DFT results

Ti<sub>3</sub>S<sub>4</sub>Se<sub>2</sub> (space group P3m1, No. 156)
functional: HSE06+D3(BJ)
computed band gap E<sub>g</sub>: 0.00 eV

Ti<sub>2</sub>GaN MAX phase
functional: optB88-vdW
density of states within about 0.2 eV of the Fermi energy: 0.418 states/eV per atom

Mg<sub>2</sub>Ni<sub>3</sub>PdAl<sub>2</sub> (space group I4mm, No. 107)
functional: WC
density of states within about 0.4 eV of the Fermi energy: 0.464 states/eV per atom

In<sub>3</sub>Al<sub>2</sub>NAs<sub>4</sub> (space group R3m, No. 160)
functional: HSE
E<sub>form</sub>: -0.24 eV per atom

NiSc<sub>2</sub>O (space group R3m, No. 160)
functional: PBEsol+DMFT
highest long-lived on-site d-electron moment in the paramagnetic (PM) phase: 0.072 μ_B
largest equal-time local magnetic moment of any d shell: 1.018 μ_B
mass enhancement m*/m: 1.112

CuGaSTe (space group I212121)
functional: HISS
electron effective mass: 0.19 m_0

Ti<sub>4</sub>WCo<sub>3</sub> (space group P4/mmm, No. 123)
functional: r²SCAN
atomic volume: 13.7 Å3/atom

NiSnF6 (space group R-3), at 5 GPa
functional: HSEsol
magnetic moment per atom: 0.25 μ_B/atom